{"formula": "aluminum–gallium neutral-atom pair in isolation", "case": "pair energy minus the sum of the isolated-atom energies, lowest state found", "xc": "scalar-relativistic ωB97M-V", "remark": "not checked against measurements", "pair interaction energy at an interatomic distance of 0.2 Å [eV]": 7704.4, "pair interaction energy at an interatomic distance of 0.25 Å [eV]": 4855.1, "pair interaction energy at an interatomic distance of 0.3 Å [eV]": 3175.5, "pair interaction energy at an interatomic distance of 0.35 Å [eV]": 2150.0, "pair interaction energy at an interatomic distance of 0.4 Å [eV]": 1497.3, "pair interaction energy at an interatomic distance of 0.45 Å [eV]": 1075.0}
{"formula": "an isolated pair of neutral Ge and Zr atoms", "case": "lowest electronic state found, relative to the separate atoms", "xc": "scalar-relativistic ωB97M-V", "remark": "not checked against measurements", "pair interaction energy at an interatomic distance of 1.3 Å [eV]": 41.95, "pair interaction energy at an interatomic distance of 1.4 Å [eV]": 27.07, "pair interaction energy at an interatomic distance of 1.5 Å [eV]": 17.13, "pair interaction energy at an interatomic distance of 1.6 Å [eV]": 10.44, "pair interaction energy at an interatomic distance of 1.8 Å [eV]": 2.803, "pair interaction energy at an interatomic distance of 2 Å [eV]": -0.521}
{"formula": "nickel–yttrium neutral-atom pair in isolation", "case": "pair energy minus the sum of the isolated-atom energies, lowest state found", "xc": "scalar-relativistic r2SCAN", "remark": "not checked against measurements", "pair interaction energy at an interatomic distance of 0.6 Å [eV]": 979.3, "pair interaction energy at an interatomic distance of 0.7 Å [eV]": 537.8, "pair interaction energy at an interatomic distance of 0.8 Å [eV]": 298.7, "pair interaction energy at an interatomic distance of 0.9 Å [eV]": 172.6, "pair interaction energy at an interatomic distance of 1 Å [eV]": 102.6, "pair interaction energy at an interatomic distance of 1.1 Å [eV]": 61.54}
{"formula": "an isolated pair of neutral Ar and Sc atoms", "case": "lowest electronic state found, relative to the separate atoms", "xc": "scalar-relativistic CCSD(T)", "remark": "not checked against measurements", "pair interaction energy at an interatomic distance of 0.5 Å [eV]": 851.2, "pair interaction energy at an interatomic distance of 0.6 Å [eV]": 517.7, "pair interaction energy at an interatomic distance of 0.7 Å [eV]": 331.2, "pair interaction energy at an interatomic distance of 0.8 Å [eV]": 207.9, "pair interaction energy at an interatomic distance of 0.9 Å [eV]": 131.8, "pair interaction energy at an interatomic distance of 1 Å [eV]": 88.72}
{"formula": "argon–krypton neutral-atom pair in isolation", "case": "pair energy minus the sum of the isolated-atom energies, lowest state found", "xc": "scalar-relativistic LDA", "remark": "the same calculation in r2SCAN missed its lab check on noble gases' repulsion below 80 eV", "pair interaction energy at an interatomic distance of 0.5 Å [eV]": 1238.0, "pair interaction energy at an interatomic distance of 0.6 Å [eV]": 703.9, "pair interaction energy at an interatomic distance of 0.7 Å [eV]": 439.6, "pair interaction energy at an interatomic distance of 0.8 Å [eV]": 290.5, "pair interaction energy at an interatomic distance of 0.9 Å [eV]": 196.4, "pair interaction energy at an interatomic distance of 1 Å [eV]": 133.5}
{"formula": "chlorine–tellurium neutral-atom pair in isolation", "case": "pair energy minus the sum of the isolated-atom energies, lowest state found", "xc": "scalar-relativistic LDA", "remark": "not checked against measurements", "pair interaction energy at an interatomic distance of 2 Å [eV]": -2.570, "pair interaction energy at an interatomic distance of 2.2 Å [eV]": -3.630}
{"formula": "an isolated pair of neutral Ne and Au atoms", "case": "lowest electronic state found, relative to the separate atoms", "xc": "scalar-relativistic ωB97M-V", "remark": "not checked against measurements", "pair interaction energy at an interatomic distance of 0.6 Å [eV]": 660.3, "pair interaction energy at an interatomic distance of 0.7 Å [eV]": 385.9, "pair interaction energy at an interatomic distance of 0.8 Å [eV]": 235.5, "pair interaction energy at an interatomic distance of 0.9 Å [eV]": 147.4, "pair interaction energy at an interatomic distance of 1 Å [eV]": 93.46, "pair interaction energy at an interatomic distance of 1.1 Å [eV]": 59.92}
{"formula": "lutetium–thallium neutral-atom pair in isolation", "case": "pair energy minus the sum of the isolated-atom energies, lowest state found", "xc": "scalar-relativistic MP2", "remark": "not checked against measurements; lacks spin-orbit coupling, which matters here", "pair interaction energy at an interatomic distance of 2 Å [eV]": 4.614, "pair interaction energy at an interatomic distance of 2.2 Å [eV]": 1.205, "pair interaction energy at an interatomic distance of 2.4 Å [eV]": -0.374, "pair interaction energy at an interatomic distance of 2.6 Å [eV]": -1.020}
{"formula": "chromium–selenium neutral-atom pair in isolation", "case": "pair energy minus the sum of the isolated-atom energies, lowest state found", "xc": "scalar-relativistic MP2", "remark": "not checked against measurements", "pair interaction energy at an interatomic distance of 1.5 Å [eV]": 9.056, "pair interaction energy at an interatomic distance of 1.6 Å [eV]": 4.655, "pair interaction energy at an interatomic distance of 1.8 Å [eV]": -0.103}
{"formula": "an isolated pair of neutral Li and C atoms", "case": "lowest electronic state found, relative to the separate atoms", "xc": "scalar-relativistic LDA", "remark": "not checked against measurements", "pair interaction energy at an interatomic distance of 0.6 Å [eV]": 34.62, "pair interaction energy at an interatomic distance of 0.7 Å [eV]": 21.86, "pair interaction energy at an interatomic distance of 0.8 Å [eV]": 14.54, "pair interaction energy at an interatomic distance of 0.9 Å [eV]": 9.742, "pair interaction energy at an interatomic distance of 1 Å [eV]": 6.302, "pair interaction energy at an interatomic distance of 1.1 Å [eV]": 3.790}
{"formula": "an isolated pair of neutral Tc and Tl atoms", "case": "lowest electronic state found, relative to the separate atoms", "xc": "scalar-relativistic LDA", "remark": "not checked against measurements; lacks spin-orbit coupling, which matters here", "pair interaction energy at an interatomic distance of 1.8 Å [eV]": 7.788, "pair interaction energy at an interatomic distance of 2 Å [eV]": 1.286, "pair interaction energy at an interatomic distance of 2.2 Å [eV]": -1.366, "pair interaction energy at an interatomic distance of 2.4 Å [eV]": -2.239}
{"formula": "rubidium–bismuth neutral-atom pair in isolation", "case": "pair energy minus the sum of the isolated-atom energies, lowest state found", "xc": "scalar-relativistic ωB97M-V", "remark": "not checked against measurements", "pair interaction energy at an interatomic distance of 0.8 Å [eV]": 721.9, "pair interaction energy at an interatomic distance of 0.9 Å [eV]": 450.4, "pair interaction energy at an interatomic distance of 1 Å [eV]": 289.5}
{"formula": "silicon–niobium neutral-atom pair in isolation", "case": "pair energy minus the sum of the isolated-atom energies, lowest state found", "xc": "scalar-relativistic Hartree-Fock", "remark": "not checked against measurements", "pair interaction energy at an interatomic distance of 1.8 Å [eV]": 3.086, "pair interaction energy at an interatomic distance of 2 Å [eV]": 0.662}
{"formula": "phosphorus–sulfur neutral-atom pair in isolation", "case": "pair energy minus the sum of the isolated-atom energies, lowest state found", "xc": "scalar-relativistic MP2", "remark": "not checked against measurements", "pair interaction energy at an interatomic distance of 0.4 Å [eV]": 1160.8, "pair interaction energy at an interatomic distance of 0.45 Å [eV]": 841.8, "pair interaction energy at an interatomic distance of 0.5 Å [eV]": 621.4, "pair interaction energy at an interatomic distance of 0.6 Å [eV]": 360.7, "pair interaction energy at an interatomic distance of 0.7 Å [eV]": 225.7, "pair interaction energy at an interatomic distance of 0.8 Å [eV]": 149.2}
{"formula": "selenium–yttrium neutral-atom pair in isolation", "case": "pair energy minus the sum of the isolated-atom energies, lowest state found", "xc": "scalar-relativistic LDA", "remark": "not checked against measurements", "pair interaction energy at an interatomic distance of 0.3 Å [eV]": 8420.1, "pair interaction energy at an interatomic distance of 0.35 Å [eV]": 5685.1, "pair interaction energy at an interatomic distance of 0.4 Å [eV]": 3929.9, "pair interaction energy at an interatomic distance of 0.45 Å [eV]": 2821.4, "pair interaction energy at an interatomic distance of 0.5 Å [eV]": 2097.7, "pair interaction energy at an interatomic distance of 0.6 Å [eV]": 1126.6}
{"formula": "selenium–xenon neutral-atom pair in isolation", "case": "pair energy minus the sum of the isolated-atom energies, lowest state found", "xc": "scalar-relativistic PBE0", "remark": "not checked against measurements", "pair interaction energy at an interatomic distance of 0.7 Å [eV]": 908.8, "pair interaction energy at an interatomic distance of 0.8 Å [eV]": 553.7, "pair interaction energy at an interatomic distance of 0.9 Å [eV]": 346.4, "pair interaction energy at an interatomic distance of 1 Å [eV]": 225.6, "pair interaction energy at an interatomic distance of 1.1 Å [eV]": 151.7, "pair interaction energy at an interatomic distance of 1.2 Å [eV]": 103.7}
{"formula": "lithium–oxygen neutral-atom pair in isolation", "case": "pair energy minus the sum of the isolated-atom energies, lowest state found", "xc": "scalar-relativistic LDA", "remark": "not checked against measurements", "pair interaction energy at an interatomic distance of 1.2 Å [eV]": -2.165, "pair interaction energy at an interatomic distance of 1.3 Å [eV]": -3.238}
{"formula": "neon–tin neutral-atom pair in isolation", "case": "pair energy minus the sum of the isolated-atom energies, lowest state found", "xc": "scalar-relativistic MP2", "remark": "not checked against measurements", "pair interaction energy at an interatomic distance of 0.5 Å [eV]": 989.4, "pair interaction energy at an interatomic distance of 0.6 Å [eV]": 559.9, "pair interaction energy at an interatomic distance of 0.7 Å [eV]": 337.9, "pair interaction energy at an interatomic distance of 0.8 Å [eV]": 215.7, "pair interaction energy at an interatomic distance of 0.9 Å [eV]": 140.9, "pair interaction energy at an interatomic distance of 1 Å [eV]": 88.96}
{"formula": "lithium–arsenic neutral-atom pair in isolation", "case": "pair energy minus the sum of the isolated-atom energies, lowest state found", "xc": "scalar-relativistic r2SCAN", "remark": "not checked against measurements", "pair interaction energy at an interatomic distance of 1.4 Å [eV]": 5.266, "pair interaction energy at an interatomic distance of 1.5 Å [eV]": 3.286, "pair interaction energy at an interatomic distance of 1.6 Å [eV]": 1.803, "pair interaction energy at an interatomic distance of 1.8 Å [eV]": 0.022, "pair interaction energy at an interatomic distance of 2 Å [eV]": -1.080}
{"formula": "free pair of neutral silver atoms", "case": "pair energy minus the sum of the isolated-atom energies, lowest state found", "xc": "scalar-relativistic MP2", "remark": "not checked against measurements", "pair interaction energy at an interatomic distance of 1.1 Å [eV]": 157.0, "pair interaction energy at an interatomic distance of 1.2 Å [eV]": 102.8, "pair interaction energy at an interatomic distance of 1.3 Å [eV]": 66.81, "pair interaction energy at an interatomic distance of 1.4 Å [eV]": 42.68, "pair interaction energy at an interatomic distance of 1.5 Å [eV]": 27.13, "pair interaction energy at an interatomic distance of 1.6 Å [eV]": 16.63}
{"formula": "sodium–arsenic neutral-atom pair in isolation", "case": "pair energy minus the sum of the isolated-atom energies, lowest state found", "xc": "scalar-relativistic r2SCAN", "remark": "not checked against measurements", "pair interaction energy at an interatomic distance of 1.8 Å [eV]": 2.959, "pair interaction energy at an interatomic distance of 2 Å [eV]": 0.931, "pair interaction energy at an interatomic distance of 2.2 Å [eV]": -0.375, "pair interaction energy at an interatomic distance of 2.4 Å [eV]": -1.034}
{"formula": "nitrogen–barium neutral-atom pair in isolation", "case": "pair energy minus the sum of the isolated-atom energies, lowest state found", "xc": "scalar-relativistic ωB97M-V", "remark": "not checked against measurements", "pair interaction energy at an interatomic distance of 0.5 Å [eV]": 784.6, "pair interaction energy at an interatomic distance of 0.6 Å [eV]": 448.5, "pair interaction energy at an interatomic distance of 0.7 Å [eV]": 273.3, "pair interaction energy at an interatomic distance of 0.8 Å [eV]": 172.3, "pair interaction energy at an interatomic distance of 0.9 Å [eV]": 107.6, "pair interaction energy at an interatomic distance of 1 Å [eV]": 65.42}
{"formula": "nickel–palladium neutral-atom pair in isolation", "case": "pair energy minus the sum of the isolated-atom energies, lowest state found", "xc": "scalar-relativistic CCSD(T)", "remark": "not checked against measurements", "pair interaction energy at an interatomic distance of 0.3 Å [eV]": 8178.5, "pair interaction energy at an interatomic distance of 0.35 Å [eV]": 5494.0, "pair interaction energy at an interatomic distance of 0.4 Å [eV]": 3809.3, "pair interaction energy at an interatomic distance of 0.45 Å [eV]": 2732.2, "pair interaction energy at an interatomic distance of 0.5 Å [eV]": 2003.7, "pair interaction energy at an interatomic distance of 0.6 Å [eV]": 1045.4}
{"formula": "carbon–oxygen neutral-atom pair in isolation", "case": "pair energy minus the sum of the isolated-atom energies, lowest state found", "xc": "scalar-relativistic LDA", "remark": "not checked against measurements", "pair interaction energy at an interatomic distance of 0.6 Å [eV]": 60.62, "pair interaction energy at an interatomic distance of 0.7 Å [eV]": 21.92, "pair interaction energy at an interatomic distance of 0.8 Å [eV]": 2.134, "pair interaction energy at an interatomic distance of 0.9 Å [eV]": -7.480, "pair interaction energy at an interatomic distance of 1 Å [eV]": -11.64}
{"formula": "an isolated pair of neutral H and Sb atoms", "case": "lowest electronic state found, relative to the separate atoms", "xc": "scalar-relativistic LDA", "remark": "not checked against measurements", "pair interaction energy at an interatomic distance of 0.6 Å [eV]": 70.10, "pair interaction energy at an interatomic distance of 0.7 Å [eV]": 42.71, "pair interaction energy at an interatomic distance of 0.8 Å [eV]": 26.11, "pair interaction energy at an interatomic distance of 0.9 Å [eV]": 15.47, "pair interaction energy at an interatomic distance of 1 Å [eV]": 8.511, "pair interaction energy at an interatomic distance of 1.1 Å [eV]": 3.963}
{"formula": "niobium–tellurium neutral-atom pair in isolation", "case": "pair energy minus the sum of the isolated-atom energies, lowest state found", "xc": "scalar-relativistic ωB97M-V", "remark": "not checked against measurements", "pair interaction energy at an interatomic distance of 0.35 Å [eV]": 8358.4, "pair interaction energy at an interatomic distance of 0.4 Å [eV]": 5733.3, "pair interaction energy at an interatomic distance of 0.45 Å [eV]": 4109.9, "pair interaction energy at an interatomic distance of 0.5 Å [eV]": 3055.7, "pair interaction energy at an interatomic distance of 0.6 Å [eV]": 1763.9, "pair interaction energy at an interatomic distance of 0.7 Å [eV]": 1028.4}
{"formula": "magnesium–phosphorus neutral-atom pair in isolation", "case": "pair energy minus the sum of the isolated-atom energies, lowest state found", "xc": "scalar-relativistic MP2", "remark": "not checked against measurements", "pair interaction energy at an interatomic distance of 1.5 Å [eV]": 9.049, "pair interaction energy at an interatomic distance of 1.6 Å [eV]": 6.007, "pair interaction energy at an interatomic distance of 1.8 Å [eV]": 2.184}
{"formula": "silicon–cadmium neutral-atom pair in isolation", "case": "pair energy minus the sum of the isolated-atom energies, lowest state found", "xc": "scalar-relativistic ωB97M-V", "remark": "not checked against measurements", "pair interaction energy at an interatomic distance of 0.5 Å [eV]": 1253.3, "pair interaction energy at an interatomic distance of 0.6 Å [eV]": 723.1, "pair interaction energy at an interatomic distance of 0.7 Å [eV]": 446.3, "pair interaction energy at an interatomic distance of 0.8 Å [eV]": 281.6, "pair interaction energy at an interatomic distance of 0.9 Å [eV]": 173.0, "pair interaction energy at an interatomic distance of 1 Å [eV]": 107.6}
{"formula": "an isolated pair of neutral Cu and Mo atoms", "case": "lowest electronic state found, relative to the separate atoms", "xc": "scalar-relativistic LDA", "remark": "not checked against measurements", "pair interaction energy at an interatomic distance of 1.3 Å [eV]": 27.24, "pair interaction energy at an interatomic distance of 1.4 Å [eV]": 16.49, "pair interaction energy at an interatomic distance of 1.5 Å [eV]": 9.501, "pair interaction energy at an interatomic distance of 1.6 Å [eV]": 5.012, "pair interaction energy at an interatomic distance of 1.8 Å [eV]": 0.249, "pair interaction energy at an interatomic distance of 2 Å [eV]": -1.671}
{"formula": "hydrogen–iodine neutral-atom pair in isolation", "case": "pair energy minus the sum of the isolated-atom energies, lowest state found", "xc": "scalar-relativistic r2SCAN", "remark": "not checked against measurements", "pair interaction energy at an interatomic distance of 1.2 Å [eV]": -0.040, "pair interaction energy at an interatomic distance of 1.3 Å [eV]": -1.809}
{"formula": "nitrogen–silicon neutral-atom pair in isolation", "case": "pair energy minus the sum of the isolated-atom energies, lowest state found", "xc": "scalar-relativistic MP2", "remark": "not checked against measurements", "pair interaction energy at an interatomic distance of 0.4 Å [eV]": 506.5, "pair interaction energy at an interatomic distance of 0.45 Å [eV]": 365.9, "pair interaction energy at an interatomic distance of 0.5 Å [eV]": 270.7, "pair interaction energy at an interatomic distance of 0.6 Å [eV]": 158.3, "pair interaction energy at an interatomic distance of 0.7 Å [eV]": 99.63, "pair interaction energy at an interatomic distance of 0.8 Å [eV]": 64.56}
{"formula": "krypton–strontium neutral-atom pair in isolation", "case": "pair energy minus the sum of the isolated-atom energies, lowest state found", "xc": "scalar-relativistic CCSD(T)", "remark": "not checked against measurements", "pair interaction energy at an interatomic distance of 0.3 Å [eV]": 8706.0, "pair interaction energy at an interatomic distance of 0.35 Å [eV]": 5876.4, "pair interaction energy at an interatomic distance of 0.4 Å [eV]": 4072.4, "pair interaction energy at an interatomic distance of 0.45 Å [eV]": 2945.7, "pair interaction energy at an interatomic distance of 0.5 Å [eV]": 2199.4, "pair interaction energy at an interatomic distance of 0.6 Å [eV]": 1181.4}